Simulation summary

Crystal, Symmetry, System, Method, Remark, Result
MgHg2SeTe2, P3m1, +2.25% shear strain between [0001] and [11-20], LDA, doubtful: the cell may not be fully relaxed, energy relative to the unstrained cell 0.696 meV/atom
YCd₄SbO₄, P4/mmm, lattice fixed to that of YCd₄AsO₄, GGA-PBE, -, shear modulus (Hill average) 31.11 GPa; Young's modulus (Hill average) 84.46 GPa; elastic constant C11 152.1 GPa; elastic constant C12 96.29 GPa; elastic constant C13 66.64 GPa; elastic constant C33 134.4 GPa
magnesium zinc sulfide MgZn₅S₆, Cm, -, GGA-PBE, -, shortest distance from Mg to its first shell of neighbours 2.421 Å; longest distance from Mg to its first shell of neighbours 2.452 Å
vanadium nickel silicide VNiSi, F4̄3m, ε_biax = +3% in the (111) plane, GGA-PBEsol, -, calculated band gap 0.00 eV
Al₂GaNP₂, P3m1, P = 4.5 GPa, GGA-PBE, -, volume 16.9 Å³ per atom
AlBN₂, P3m1, -, GGA-PBEsol, -, shear modulus (Hill average) 141.6 GPa; Young's modulus (Hill average) 358.0 GPa; elastic constant C11 435.7 GPa; elastic constant C12 162.2 GPa; elastic constant C13 115.0 GPa
stannic chloride (SnCl₄), P2/c, ε_biax = +2.4% in the (001) plane, PBE+D3(BJ), -, "energy relative to the unstrained cell 1.111 meV/atom; mean in-plane stress, positive in tension 0.376 GPa"
chromic oxide (Cr₂O₃), R3̄c, ε_biax = -2% in the (101̄0) plane, GGA-PBEsol, -, electron effective mass 2.01 electron masses